| crystal | symmetry | case | functional | result |
|---|---|---|---|---|
| ordered W0.75Mo0.25O3 | P4, no. 75 | -1.2% equibiaxial strain in (100) | AM05 | average electron effective mass 0.22 m_0 |
| HgLi2Sn | F-43m, no. 216 | - | PW91 | average volume per atom 20.1 A^3/atom |